Simulation summary

Ba3(AsO4)2 (R-3m, rhombohedral) by Boltzmann equation in r²SCAN => ratio of coherence conductivity κ_c to total lattice thermal conductivity κ_L at 300 K (BTE with the r2SCAN functional) 18.94 %, lattice thermal conductivity anisotropy ratio κ_max/κ_min at 300 K (BTE, r2SCAN) 1.22, minimum over directions of the r2SCAN lattice thermal conductivity (LTC) at 300 K 1.34 W/(m·K), mean fractional phonon linewidth at T = 300 K from r²SCAN Boltzmann transport calculations 4.46 %, average κ_L at 300 K (BTE, r2SCAN) 1.44 W/(m·K)